| Crystal | Space group | Theory | Ti 3d PDOS per atom integrated over occupied states | Centroid of the occupied Ti 3d PDOS (EF = 0) [eV] | Ga 4s PDOS per atom integrated over occupied states | Centroid of the occupied Ga 4s PDOS (EF = 0) [eV] | Ga 4p PDOS per atom integrated over occupied states | Centroid of the occupied Ga 4p PDOS (EF = 0) [eV] |
|---|---|---|---|---|---|---|---|---|
| Ti3GaC | P4/mbm, tetragonal | r2SCAN meta-GGA | 2.8 | -2.14 | 1.2 | -7.01 | 2.7 | -2.44 |